Calculated properties

rhombohedral indium gallium phosphide InGaP2 (R-3m, #166), (11-20) face, 8.0 Å slab by DFT-PBEsol → surface energy γ 0.73 J/m²
tetragonal intermetallic GaSn2Bi (I-42d, #122), (110) face, 9.1 Å slab by DFT-PBEsol → surface energy γ 0.54 J/m²
orthorhombic intermetallic Pt5Al (Cmmm, #65), (010) face, 11.7 Å slab by hybrid DFT (HSE06) (remark: doubtful: it includes the strain energy of another functional's geometry) → surface energy γ 1.82 J/m²
hexagonal intermetallic Nb2PtGa3 (P6_3/mmc, #194), (10-10) face, 8.9 Å slab by PET-MAD-S 1.6 (machine-learned potential) → surface energy γ 1.71 J/m²
hexagonal calcium zinc aluminum germanide Ca3ZnAl3Ge2 (P-62m, #189), (10-10) face, 12.1 Å slab by MACE-MPA-0 (machine-learned potential) → surface energy γ 0.85 J/m²
Hf2CoNi6 (C2/m), (001) surface, 11.9 Å film by optPBE-vdW (remark: doubtful: it includes the strain energy of another functional's geometry) → surface energy γ 2.28 J/m²
trigonal LaZrSbO6 (P312, #149), (11-20) face, 5.4 Å slab by MACE-MPA-0 (machine-learned potential) → surface energy γ 0.94 J/m²
MgRhSi2 (Cmcm), (010) surface, 8.9 Å film by hybrid DFT (HSE06) (remark: doubtful: it includes the strain energy of another functional's geometry) → surface energy γ 1.26 J/m²
Ti2TaBi (P4/mmm), (110) surface, 4.9 Å film by HISS (remark: doubtful: it includes the strain energy of another functional's geometry) → surface energy γ 1.39 J/m²
tetragonal titanium telluride Ti2Te (I4/mmm, #139), (001) face, 13.1 Å slab by r2SCAN+SOC (remark: doubtful: it includes the strain energy of another functional's geometry) → surface energy γ 2.36 J/m²
tetragonal intermetallic MoFe4 (I4/m, #87), (110) face, 18.0 Å slab by DFT-PBEsol → surface energy γ 3.21 J/m²
triclinic NaIBr3 (P-1, #2), (001) face, 16.1 Å slab by N12-SX (remark: doubtful: it includes the strain energy of another functional's geometry) → surface energy γ 0.01 J/m²